Calculated properties

C17H16OS [P-1] by r2SCAN+SOC -> valence spin splitting 0.00 meV, valence spin splitting coefficient α 0.00 eV Å, conduction spin splitting 0.00 meV, conduction spin splitting coefficient α 0.00 eV Å
AgScCr2O8·2H2O [P-1] by r2SCAN+SOC -> valence spin splitting 0.00 meV, valence spin splitting coefficient α 0.00 eV Å, conduction spin splitting 0.00 meV, conduction spin splitting coefficient α 0.00 eV Å
InNi2Zr2Sb [I-42d] by r2SCAN+SOC -> valence spin splitting 5 meV, conduction spin splitting 0.00 meV, conduction spin splitting coefficient α 0.17 eV Å
NaLiNb2Se4 [P-3m1] by r2SCAN+SOC -> valence spin splitting 0.00 meV, valence spin splitting coefficient α 0.00 eV Å, conduction spin splitting 0.00 meV, conduction spin splitting coefficient α 0.00 eV Å
BaPtV2O8 [C2/m] by r2SCAN+SOC -> valence spin splitting 0.00 meV, valence spin splitting coefficient α 0.00 eV Å, conduction spin splitting 0.00 meV, conduction spin splitting coefficient α 0.00 eV Å
Cs2Cu2TiS4 [P42/mcm] by r2SCAN+SOC -> valence spin splitting 0.00 meV, valence spin splitting coefficient α 0.00 eV Å, conduction spin splitting 0.00 meV, conduction spin splitting coefficient α 0.00 eV Å
SrBi2ZrO6 [R3] by r2SCAN+SOC -> valence spin splitting 24 meV, conduction spin splitting 600 meV
HgLiI3 [Cmc21] by r2SCAN+SOC -> valence spin splitting 0.00 meV, valence spin splitting coefficient α 0.09 eV Å, conduction spin splitting 0.00 meV, conduction spin splitting coefficient α 0.08 eV Å
TiKHF6 [P1] by r2SCAN+SOC -> valence spin splitting 4 meV, conduction spin splitting 0.00 meV
Au3KCs2As2 [R-3m] by r2SCAN+SOC -> valence spin splitting 0.00 meV, valence spin splitting coefficient α 0.00 eV Å, conduction spin splitting 0.00 meV, conduction spin splitting coefficient α 0.00 eV Å
CeCsF5 [Immm] by r2SCAN+SOC -> valence spin splitting 0.00 meV, valence spin splitting coefficient α 0.00 eV Å, conduction spin splitting 0.00 meV, conduction spin splitting coefficient α 0.00 eV Å
strontium iodide [Pnma] by r2SCAN+SOC -> valence spin splitting 0.00 meV, valence spin splitting coefficient α 0.00 eV Å, conduction spin splitting 0.00 meV, conduction spin splitting coefficient α 0.00 eV Å
Mg2Be3(PO4)3(OH)·6H2O [P63] by r2SCAN+SOC -> valence spin splitting 1 meV, conduction spin splitting 0.00 meV
Sn2YNaCl8 [P2/m] by r2SCAN+SOC -> valence spin splitting 0.00 meV, valence spin splitting coefficient α 0.00 eV Å, conduction spin splitting 0.00 meV, conduction spin splitting coefficient α 0.00 eV Å
AgYF4 [Pnma] by r2SCAN+SOC -> valence spin splitting 0.00 meV, valence spin splitting coefficient α 0.00 eV Å, conduction spin splitting 0.00 meV, conduction spin splitting coefficient α 0.00 eV Å
Ti3La2O9 [P-1] by r2SCAN+SOC -> valence spin splitting 0.00 meV, valence spin splitting coefficient α 0.00 eV Å, conduction spin splitting 0.00 meV, conduction spin splitting coefficient α 0.00 eV Å
calcium diselenite [C2/c] by r2SCAN+SOC -> valence spin splitting 0.00 meV, valence spin splitting coefficient α 0.00 eV Å, conduction spin splitting 0.00 meV, conduction spin splitting coefficient α 0.00 eV Å
GaAcSr2O5 [I4/mcm] by r2SCAN+SOC -> valence spin splitting 0.00 meV, valence spin splitting coefficient α 0.00 eV Å, conduction spin splitting 0.00 meV, conduction spin splitting coefficient α 0.00 eV Å
C9H9NNaO7PS [P-1] by r2SCAN+SOC -> valence spin splitting 0.00 meV, valence spin splitting coefficient α 0.00 eV Å, conduction spin splitting 0.00 meV, conduction spin splitting coefficient α 0.00 eV Å
TiAgNaCl6 [P312] by r2SCAN+SOC -> valence spin splitting 42 meV, valence spin splitting coefficient α 0.36 eV Å, conduction spin splitting 0.00 meV
strontium aluminum fluoride [P212121] by r2SCAN+SOC -> valence spin splitting 0.00 meV, conduction spin splitting 0.00 meV
SrCaMgSi2O7 [P21] by r2SCAN+SOC -> valence spin splitting 0.00 meV, conduction spin splitting 0.00 meV
ThSF2 [Pmmn] by r2SCAN+SOC -> valence spin splitting 0.00 meV, valence spin splitting coefficient α 0.00 eV Å, conduction spin splitting 0.00 meV, conduction spin splitting coefficient α 0.00 eV Å
RhRbF4 [C2/c] by r2SCAN+SOC -> valence spin splitting 0.00 meV, valence spin splitting coefficient α 0.00 eV Å, conduction spin splitting 0.00 meV, conduction spin splitting coefficient α 0.00 eV Å